r²SCAN run on ScMg2Ag in I4/mmm finished: density of electronic states at εF = 0.52 per eV per atom
r2SCAN+U run on bismuth magnesium nickel oxide (BiMgNi2O6) in R3 finished: calculated energy band gap = 0.0 eV
r²SCAN run on BaCuO2 (barium cuprate) in R-3m finished: shortest Cu–O bond length = 1.72 Å, shortest Ba–O bond length = 2.69 Å
r²SCAN run on silver beryllium fluoride (Ag4BeF6) in Cc finished: electron effective mass me* at 5° from the (001) normal = 0.53 m_0, b-axis electron effective mass = 0.59 m_0, electron mass 5° off the a-axis = 0.84 m_0
r2SCAN+U run on cerium uranium oxide (CeU2O6) in Immm finished: volume per atom = 14 Å3/atom
r2SCAN shifted to the HSE06 gap run on strontium bismuth aluminum oxide (Sr6Bi2Al12O27) in R3 finished: refractive index in the long-wavelength limit = 1.74, ε∞ = 3.04, index of refraction at 589 nm = 1.77, long-wavelength Δn = 0.016, optical birefringence at 589 nm = 0.016, reciprocal dispersive power = 38
r²SCAN run on CaAu4Al3 intermetallic in P4/mmm finished: mean Ca Bader volume = 14.4 Å³, mean Au Bader volume = 27.6 Å³, mean Al Bader volume = 10.7 Å³
r²SCAN run on Rb4BeO3 in P-1 finished: volume per atom = 20 Å3/atom
r²SCAN run on TaAl2 intermetallic in Pnma (remark: metallic, and in good metals electrons carry most of the heat) finished: B/G = 1.56, longitudinal sound velocity vL = 5.85 km/s, speed of sound (transverse waves) = 3.44 km/s, vm = 3.82 km/s, Debye temperature (ΘD) = 451 K, lower limit of lattice thermal conductivity = 1.1 W/m-K
r²SCAN run on Sr5Ga2Al3Sn intermetallic in P-6m2 finished: optical reflectivity R at 450 nm = 50 %, optical reflectivity R at 550 nm = 52 %, optical reflectivity R at 633 nm = 53 %, optical reflectivity R at 650 nm = 52 %
r2SCAN+U run on BeVF4 in Cmcm finished: max. atomic-sphere spin moment ms = 2.26 μB, energy of the most stable non-altermagnetic spin configuration with respect to the most stable altermagnetic one = -0.5 meV per magnetic atom
r²SCAN run on RhIrIn4 in P4/mmm finished: spectral width of the indefinite-permittivity range = 0.00 eV, interband ε2 averaged over 800–2500 nm = 7.1